First-principles data

r2SCAN run on La₂Ni₄BiSb₃ (P4̄m2) finished: perceptual lightness L* = 75, CIE 1976 a* coordinate = 0.00, b* = 7, CIELAB chroma C* = 7
r2SCAN run on BiIn2RuO8 (Cmmm) finished: indium 5p occupation number per atom = 0.7, occupied In 5p band centre relative to the VBM = -4.00 eV, ruthenium 4d occupation number per atom = 5.6, occupied Ru 4d band centre relative to the VBM = -3.94 eV, oxygen 2p occupation number per atom = 4.9, occupied O 2p band centre relative to the VBM = -3.09 eV
r2SCAN+rVV10 run on LiSrInAs₂ (C2/m) finished: calculated minimum vertical gap between the valence and conduction bands = 0.50 eV
r2SCAN run on BaRh₂Sn₃ (Cmcm) finished: mean interband ε″ (800–2500 nm) = 32
r2SCAN run on WNi8 (I4/mmm) finished: NN Ni–Ni separation = 2.48 Å, shortest W–Ni distance = 2.49 Å
r2SCAN+rVV10 shifted to the HSE06 gap run on C12H8Cl4N2 (C2/c) finished: RI (long-wavelength limit) = 1.92, electronic dielectric constant = 3.68, refractive index at 589 nm = 2.00, long-wavelength birefringence = 0.479, birefringence at a wavelength of 589 nm = 0.575, Abbe value = 15
r2SCAN run on inverse perovskite Yb₃SnO (remark: metallic, and in good metals electrons carry most of the heat) finished: B/G = 1.33, longitudinal acoustic velocity = 3.73 km s⁻¹, transverse sound velocity = 2.28 km s⁻¹, vm = 2.52 km s⁻¹, Debye temp. = 270 K, κ_min = 0.60 W/m-K
r2SCAN run on Sr₂Ag₄In₅ (Fmmm) finished: average Bader volume of Sr = 21.6 Å3, average Bader volume of Ag = 25.4 Å3, average Bader volume of In = 27.1 Å3
r2SCAN+U run on SrBi₄Fe₅O₁₅ (P1) finished: shortest Fe–O distance = 1.84 Å, shortest Bi–O distance = 2.17 Å, shortest Sr–O distance = 2.54 Å
r2SCAN+U+rVV10 run on RbCo₂MnBr₈ (R3̄) finished: total magnetic moment per atom = 0.17 μB per atom
HSE06 run on MnSnVCl₆ (P3̄1c) finished: calculated minimum vertical gap between the valence and conduction bands = 3.30 eV, calculated band gap including spin-orbit coupling = 3.08 eV
r2SCAN+U run on Na₂LiNpBr₆ (R3) finished: magnetisation μ0M = 0.15 T
r2SCAN run on Sc₄Pt₂Ga₅ (P2/m) finished: perceptual lightness L* = 79, CIE 1976 a* coordinate = 4, b* = 5, CIELAB chroma C* = 6
r2SCAN run on Hf₃Ni₂Rh₂As₄ (Pm) finished: calculated band-gap energy = 0.00 eV
r2SCAN run on TlLu(CO₃)₂ (C2/c) finished: shortest C–O distance = 1.28 Å, shortest Lu–O distance = 2.18 Å, shortest Tl–O distance = 2.77 Å
r2SCAN+rVV10 run on Mn₃GeS₇ (P1) finished: mh* (DOS) = 3.6 m_e, NV (300 K) = 1.7e+20 cm^-3, separation of the two highest valence bands in the VBM spin channel = 0.12 eV
r2SCAN+U+rVV10 run on Cs₃Fe₂Cl₉ (P3̄m1) finished: me* in the ab plane = 2.5 m_e, conduction-band effective mass along c = 21 m_e
r2SCAN+U run on BaCrSbO6 (P312) finished: volume per atom = 14.7 Å³/atom
r2SCAN run on LaSc₂O₄ (Fd3̄m) finished: reflectance at 450 nm = 7 %, reflectance at 550 nm = 4 %, reflectance at 633 nm = 2 %, reflectance at 650 nm = 2 %
r2SCAN+rVV10 shifted to the HSE06 gap run on KIBr (C2/m) finished: RI (long-wavelength limit) = 1.99, electronic dielectric constant = 3.96, refractive index at 589 nm = 2.17, long-wavelength birefringence = 0.881, birefringence at a wavelength of 589 nm = 1.226, E_onset (direct absorption, α = 1/μm) = 3.15 eV
r2SCAN+rVV10 run on LuInI₆ (C2) finished: electron effective mass parallel to the layers = 1.4 m_e, density-of-states mass of conduction electrons = 2.3 m_e, Nc at 300 K = 9e+19 cm^-3, energy of the next conduction band above the lowest one = 1.85 eV, hole mass = 1.4 m_e, in-plane hole mass = 1.9 m_e
r2SCAN+rVV10 run on Rb₂Cd₅As₄ (Cmcm) finished: modulus of elasticity in shear = 18.3 GPa, elastic modulus (E) = 48.1 GPa, Poisson's ratio (μ) = 0.32, volumetric mass density = 5.84 g/cm^3, bulk modulus B = 43.2 GPa, A^U = 0.91
HSE06 run on Li₄Pu₃ZrS₈ (R3̄m) finished: calculated spin-resolved band gap (one channel) = 3.26 eV
HSE06 run on La5Si3P (P63/mcm) finished: calculated band-gap energy = 0.00 eV